Calculated properties

Experimentally, unstrained CaNb2O6 (Pbcn) has a density of 4.76 g/cm³ (from XRD lattice parameters). r²SCAN gives CaNb2O6 (C2/m) (+0.5% biaxial strain in the (001) plane) a lattice parameter a of 10.04 Å, a cell length b of 3.835 Å, a c of 7.214 Å, a theoretical density of 4.289 g cm⁻³, an average nearest-neighbour interatomic distance of 1.915 Å and a minimum distance from O to its nearest neighbors of 1.805 Å. GGA-PBEsol gives Hg2ZnSe3 (P3m1) (at 8 GPa) (remark: without LO-TO splitting) a top zone-centre optical mode of 252 cm-1. optB88-vdW gives orthorhombic ZrNbWPd (Immm) ([010] axis strained uniaxially by +2%) an electronic DOS in a window of about ±0.2 eV centered on the Fermi energy of 0.833 states/eV per atom. AM05 gives monoclinic Cd2HgSeTe2 (Cm) a computed energy gap of 0.0 eV. AM05 predicts that orthorhombic Co3Al2Ge2 (Immm) ((100) biaxial strain, ε = +0.5%) has an electronic DOS in a window of about ±0.2 eV centered on the Fermi energy of 0.474 states/eV per atom. HSE12 gives hexagonal ScAl3O6 (P-6m2) (in the ScGa3O6 lattice) a computed minimum vertical band gap of 5.242 eV. GGA-PBEsol gives rhombohedral CsRbPtH2 (R3m) a formation energy of -0.3 eV/atom. GGA-PBEsol gives monoclinic Ag2CO3 (P21/m) (pressurized to 8 GPa) a bulk modulus B0 of 117 GPa. GGA-PBEsol gives rhombohedral Rb2Na2HgAs2 (R-3m) (remark: doubtful) a total (electronic + ionic) dielectric constant of 9. DFT-LDA predicts that monoclinic AlBN2 (Pm) (pressurized to 2.5 GPa) has a computed energy gap of 1.5 eV. MACE-MPA-0 (machine-learned potential) predicts that orthorhombic ordered SrNiSi0.5Ge2.5 (Amm2) has a G_Hill of 38.67 GPa, an aggregate Young's modulus Y (VRH) of 98.99 GPa, a highest Γ-point phonon frequency of the simulation cell of 288.4 cm-1, an energy relative to the composition-weighted average of SrNiSi3 and SrNiGe3 in their I4mm forms of 5.435 meV per atom, a Poisson's ratio (Hill) of 0.280 and a vL (polycrystal) of 4.634 km/s. PET-OMat-S (machine-learned potential) predicts that cubic VInF3 (Pm-3m) ((111) biaxial strain, ε = -3%) has a highest Γ-point phonon frequency of the simulation cell of 484.1 cm-1, an E_strained − E_unstrained of 7.625 meV per atom and a ⟨σ∥⟩ (tension positive) of -2.642 GPa. DFT-LDA gives trigonal ordered ZrS1.25Te0.75 (P3m1) (remark: doubtful: it includes the strain energy of another functional's geometry) a formation energy of -1.4 eV/atom. r²SCAN predicts that cubic VNb (Fd-3m) has an electronic DOS in a window of about ±0.2 eV centered on the Fermi energy of 1.561 states/eV per atom and an average Fermi velocity of 4.040 10⁵ m/s. HSE gives CaTl2SiSe4 (I-42m) a lattice parameter a of 8.049 Å, a c of 7.083 Å, a theoretical density of 5.738 g cm⁻³ and an average nearest-neighbour interatomic distance of 2.617 Å. DFT-LDA predicts that monoclinic K2ScInO4 (P2/m) has an atomic volume of 13 Å³ per atom.